Calculated properties

compound & system & method & remark & result \\
\hline
HNMe2 adsorbed on hydroxylated α-Al2O3(0001), with 15.3 bridging OH per nm² & coverage 0.73 per nm², intact & rev-vdW-DF2//r2SCAN+rVV10 & not checked against measurements & adsorbate binding energy Eb (more negative = stronger binding) -0.60 eV \\
HBr adsorbed on amorphous HfO₂ with 6.7 F per nm² & coverage 0.84 per nm², intact & RPBE-D3//r2SCAN+rVV10 & not checked against measurements; one small patch, and a learned potential made the glass; the surface is metastable, as it has a lower form; at best metastable, as a reacted form is lower in r2SCAN+rVV10; a bond of the surface opens & adsorbate binding energy Eb (more negative = stronger binding) -0.45 eV \\
AlN(0001) with NH₂ on three of every four top Al atoms and NH₃ on the fourth, with adsorbed H₂ & coverage 1.00 per nm², intact & RPBE-D3//r2SCAN+rVV10 & not checked against measurements; the slab has an unscreened polarization field & adsorbate binding energy Eb (more negative = stronger binding) -0.08 eV \\
adsorbed CF₂ on bare amorphous InGaZnO₄ & coverage 0.86 per nm², intact & r2SCAN+rVV10 & not checked against measurements; one small patch, and a learned potential made the glass; at best metastable, as a reacted form is lower in r2SCAN+rVV10; a bond of the surface opens & adsorbate binding energy Eb (more negative = stronger binding) -3.00 eV \\
Rh(MeCp)(chd) adsorbed on Rh(111) & chd: 1,3-cyclohexadiene & RPBE//rev-vdW-DF2 & the same calculation in rev-vdW-DF2 missed its lab check & adsorption energy ΔE_ads (exothermic negative) 0.51 eV; formation energy w.r.t. Rh(s) + CH₄(g) + H₂(g) 15.10 eV \\
cyclo[CH(CH2CH3)CH2CH2CH2CH2] adsorbed on Co/Si-terminated CoSi2(110) & - & optB88-vdW//rev-vdW-DF2 & the same calculation in rev-vdW-DF2 missed its lab check & adsorption energy ΔE_ads (exothermic negative) -0.81 eV; formation energy relative to CH₄(g) and H₂(g) 3.85 eV \\
CO/Mo₅Si₃(110) (Si-terminated) & - & RPBE//rev-vdW-DF2 & the same calculation in rev-vdW-DF2 missed its lab check & adsorption energy ΔE_ads (exothermic negative) -1.22 eV; formation energy (gas-phase references: CH₄, H₂O, H₂) 1.50 eV \\
COS adsorbate on the clean (0001) surface of cobalt & coverage 1.19 per nm², intact & vdW-DF2 & the same calculation in r2SCAN+rVV10 missed its lab check; at best metastable, as a reacted form is lower in r2SCAN+rVV10 & adsorbate binding energy Eb (more negative = stronger binding) -0.23 eV \\
AlMe3 adsorbed on bare rutile TiO2(110) & coverage 0.87 per nm², intact & HSE06-D3//r2SCAN+rVV10 & not checked against measurements; partly dissociated, with a bond stretched by over 18%; depends on the slab's thickness; counts from the monomer, though the vapour can be largely dimers; at best metastable, as a reacted form is lower in r2SCAN+rVV10 & adsorbate binding energy Eb (more negative = stronger binding) -1.73 eV \\
trisilylamine adsorbed on amorphous SiO2 with 4.1 OH per nm² & coverage 0.69 per nm², intact & r2SCAN+rVV10 & this method missed its lab check; one small patch, and a learned potential made the glass; the surface is metastable, as it has a lower form & adsorbate binding energy Eb (more negative = stronger binding) -0.69 eV \\
AlH₃(N(CH₃)₃) adsorbate on the Al-terminated (110) surface of Al₃Ta & - & r2SCAN+rVV10//rev-vdW-DF2 & the same calculation in rev-vdW-DF2 missed its lab check & adsorption energy ΔE_ads (exothermic negative) -1.83 eV; formation energy ΔEf with respect to solid aluminum and gaseous CH₄, NH₃ and H₂ 1.10 eV \\
1,3-dimethylimidazol-2-ylidene adsorbed on diamond(100)-(2×1), with one H on each dimer atom & coverage 0.99 per nm², intact & rev-vdW-DF2//r2SCAN+rVV10 & not checked against measurements & adsorbate binding energy Eb (more negative = stronger binding) -0.45 eV \\
MoCp(CO)2(NO) adsorbed on Mo(110) precovered with 1.7 (Cp) per nm² & 1.75 nm² cell & optB88-vdW//rev-vdW-DF2 & the same calculation in rev-vdW-DF2 missed its lab check on clean surfaces; an adsorbed state may be short-lived; it may split as it lands & adsorption energy ΔE_ads (exothermic negative) -6.17 eV \\
atomic F adsorbed on hydroxylated rutile SnO2(110), with 4.7 terminal OH and 4.7 bridging OH per nm² & coverage 0.78 per nm² & HSE06-D3//r2SCAN+rVV10 & not checked against measurements; depends on the slab's thickness; at best metastable, as a reacted form is lower in r2SCAN+rVV10 & adsorbate binding energy Eb (more negative = stronger binding) -0.95 eV; ΔE_ads relative to ½ F₂(g) -0.17 eV \\
AlCl₃ on mono-Cl-terminated Ge(100)-(2×1), both dimer atoms carrying one Cl each & coverage 0.78 per nm², intact & RPA@PBEsol//r2SCAN+rVV10 & not checked against measurements; counts from the monomer, though the vapour can be largely dimers & adsorbate binding energy Eb (more negative = stronger binding) -0.67 eV \\
AsH3 adsorbed on Si(100)-(2×1), with one H on each dimer atom & coverage 0.85 per nm², intact & rev-vdW-DF2//r2SCAN+rVV10 & not checked against measurements & adsorbate binding energy Eb (more negative = stronger binding) -0.19 eV \\
adsorbed Cl₂ on β-Si₃N₄(0001) terminated with 6.0 F plus 6.0 NH per nm² & coverage 0.67 per nm², intact & rev-vdW-DF2//r2SCAN+rVV10 & not checked against measurements & adsorbate binding energy Eb (more negative = stronger binding) -0.28 eV \\
Cr(CO)6 adsorbed on a free monolayer of MoS2 & coverage 0.72 per nm², intact & rev-vdW-DF2//r2SCAN+rVV10 & not checked against measurements & adsorbate binding energy Eb (more negative = stronger binding) -0.32 eV \\
GaMe3 adsorbed on 4H-SiC(0001), with one H on each top Si atom & coverage 1.02 per nm², intact & ωB97M-V//r2SCAN+rVV10 & not checked against measurements & adsorbate binding energy Eb (more negative = stronger binding) -0.43 eV \\
C₆H₆(ads) on Ru(0001) & - & RPBE//rev-vdW-DF2 & the same calculation in rev-vdW-DF2 missed its lab check & adsorption energy ΔE_ads (exothermic negative) -0.64 eV; formation energy relative to CH₄(g) and H₂(g) 6.36 eV \\
HI adsorbed at the bare (100) face of cubic TaN, distorted & coverage 0.65 per nm², intact & r2SCAN+rVV10 & this method missed its lab check; the thin slab distorts; the surface is metastable, as it has a lower form; at best metastable, as a reacted form is lower in r2SCAN+rVV10 & adsorbate binding energy Eb (more negative = stronger binding) -0.56 eV \\
SiH₄* on β-Ga₂O₃(010) fluorinated with 2.9 on-top and 8.7 bridging F per nm² & coverage 0.73 per nm², intact & RPBE-D3//r2SCAN+rVV10 & not checked against measurements; the surface is metastable, as it has a lower form & adsorbate binding energy Eb (more negative = stronger binding) -0.43 eV \\
C₂H₄ on O-terminated TiN(111), with a full O layer occupying the next N layer's sites & coverage 1.08 per nm², intact & vdW-DF2 & not checked against measurements; an idealized termination & adsorbate binding energy Eb (more negative = stronger binding) -0.21 eV \\
SiH4 adsorbed on Si-terminated C54-TiSi2(111) precovered with 17.6 Ti per nm² & 1.36 nm² cell & RPBE//rev-vdW-DF2 & the same calculation in rev-vdW-DF2 missed its lab check on clean surfaces; an adsorbed state may be short-lived; it may split as it lands & adsorption energy ΔE_ads (exothermic negative) -0.05 eV \\
atomic O adsorbed on GaAs(100)-(2×2), ending in As-S pairs & coverage 0.78 per nm² & RPBE-D3//r2SCAN+rVV10 & not checked against measurements; a bond of the surface opens & adsorbate binding energy Eb (more negative = stronger binding) -4.72 eV; ΔE_ads relative to ½ O₂(g) -1.82 eV \\
Cr(CO)6 adsorbed on Si0.5Ge0.5(100)-(2×1), with one H on each dimer atom & coverage 0.82 per nm², intact & HSE06-D3//r2SCAN+rVV10 & not checked against measurements; one random arrangement of the alloy & adsorbate binding energy Eb (more negative = stronger binding) -0.54 eV \\
hexafluorobutadiene adsorbed on fluorinated wurtzite ZnO(10-10), with 11.9 F per nm² & coverage 0.75 per nm², intact & ωB97M-V//r2SCAN+rVV10 & not checked against measurements; the surface is metastable, as it has a lower form; a bond of the surface opens & adsorbate binding energy Eb (more negative = stronger binding) -0.95 eV \\
IrF4 adsorbed on Ir(111) & - & r2SCAN+rVV10//rev-vdW-DF2 & the same calculation in rev-vdW-DF2 missed its lab check & adsorption energy ΔE_ads (exothermic negative) -2.98 eV; formation energy w.r.t. Ir(s) + HF(g) + H₂(g) 1.65 eV \\
Al(CH3CH(CH2)CH3)3 adsorbed on Al-terminated γ-TiAl(110) & - & optB88-vdW//rev-vdW-DF2 & the same calculation in rev-vdW-DF2 missed its lab check; some starts fell apart, so it may be short-lived & adsorption energy ΔE_ads (exothermic negative) -1.18 eV; formation energy w.r.t. Al(s) + CH₄(g) + H₂(g) 6.40 eV \\
SiH₃CH₃/δ-Ni₂Si(100) (Ni-terminated, axes b < a < c) & - & rev-vdW-DF2 & this method missed its lab check & adsorption energy ΔE_ads (exothermic negative) -1.80 eV; formation energy (gas-phase references: CH₄, SiH₄, H₂) -1.55 eV \\
CO adsorbate on the clean (111) surface of palladium & coverage 0.95 per nm², intact & RPA@PBEsol//r2SCAN+rVV10 & - & adsorbate binding energy Eb (more negative = stronger binding) -1.48 eV \\
SiCl4 adsorbed on Cu(100), with half a layer of Cl in fourfold hollows (c(2×2)) & coverage 0.99 per nm², intact & rev-vdW-DF2 & not checked against measurements & adsorbate binding energy Eb (more negative = stronger binding) -0.33 eV \\